Computed values

* B on Si's site with added H near the interface of pseudomorphic Si0.75Ge0.25 on Si(001), 3.4 Å into the Si0.75Ge0.25 from interface 1: HISS (remark: one site in one model; a metastable level in HSE06; the passivant doesn't stay bonded at the defect; its rebonding leaves an atom further out short of a bond; the same calculation in HSE06 missed its lab check) transition level above valence band of Si0.75Ge0.25 (-1/-2) 0.63 eV